Computed values

Calculations on an O atom (bonded to 2 In and 2 Zn at 1.96 to 2.28 Å) in amorphous In-Zn oxide (In:Zn = 1:1) (defect-free, quenched sample 7) with LAK on r²SCAN geometries (remark: such values missed their lab check; a learned potential made the glass) yield an oxygen-17 quadrupolar coupling C_Q of 1.51 MHz.

Calculations on a Vac_Te-Vac_Zn pair in zinc blende ZnTe (lowest-energy configuration for each charge state) with HSE06 (remark: not checked against measurements) yield a lowest principal elastic dipole moment at charge 0 (positive sign: defect expands the lattice) of -0.5 eV, a middle principal value of the elastic dipole tensor Pij at q = 0 (positive = expands the crystal) of 1.9 eV and a maximum eigenvalue of the elastic dipole tensor Pij for q = 0 (positive = expansive) of 1.9 eV.

With rev-vdW-DF2, we obtain for the dissociation of adsorbed HCHO into adsorbed CH₂ and O on CH₂CHCHCH₂-precovered Ru(0001) (2.0 CH₂CHCHCH₂ per nm²) (A = 1.02 nm²) (remark: this method missed its lab check on clean surfaces' barriers) an activation energy from the adsorbed reactant of 0.96 eV, a reverse barrier height, Eb,rev, from products at infinite separation on the surface of 1.86 eV and a transition-state destabilisation relative to the clean surface, both energies referenced to the gas (positive = less stable) of 0.02 eV.

Calculations on a regular Al-O bond near the interface of amorphous Al2O3 on monolayer WSe2 (1.8 Å into the amorphous Al2O3 from interface 1, total charge 0, reaction: among the atoms of Al-O + HF, a step that breaks Al-O and O-H and forms Al-F and O-H) with HISS (remark: one path at one site in one model; a more direct path may be much lower; an end point may not be fully relaxed; may include a change elsewhere in the stack; not checked against measurements) yield an ETS relative to neutral site + HF(g) of -0.55 eV.